First-principles data

Task: estimate the DFT-PBEsol result for the (010) surface of CoNiGeSi in Pmc21 (17.5 Å film).
Answer: density of states within about 0.2 eV of the Fermi level 0.355 states/eV per atom

Task: estimate the DFT-PBE result for the Ti2Ni2GeSi (100) surface in Pmn2_1 (5.6 Å thick).
Answer: density of states within about 0.2 eV of the Fermi level 1.294 states/eV per atom

Task: estimate the DFT-PBEsol result for the hcp In (0001) surface (13.2 Å thick).
Answer: density of states within about 0.2 eV of the Fermi level 0.492 states/eV per atom

Task: estimate the WC result for the TiVSi4 (010) surface in Amm2 (5.1 Å thick).
Answer: density of states within about 0.2 eV of the Fermi level 0.720 states/eV per atom

Task: estimate the DFT-r2SCAN result for the W2MoGeSi5 (010) surface in Cm (6.8 Å thick).
Answer: density of states within about 0.2 eV of the Fermi level 0.692 states/eV per atom

Q: What does WC give for the Nb2RhGa (110) surface in Pmmm (11.6 Å thick)?
A: The density of states within about 0.2 eV of the Fermi level is 0.725 states/eV per atom.

Task: estimate the RPBE result for a (10-10) film of BP (about 8 Å thick, with Al for the outermost B).
Answer: density of states within about 0.2 eV of the Fermi level 0.269 states/eV per atom

Q: What does DFT-PBEsol give for a (110)-oriented film of Rh (thickness ~8 Å, Fe replacing the outermost Rh atoms)?
A: The density of states within about 0.2 eV of the Fermi level is 1.285 states/eV per atom, the spin polarisation near the Fermi level is -11.51 % and the largest spin moment on one atom is 2.978 μB.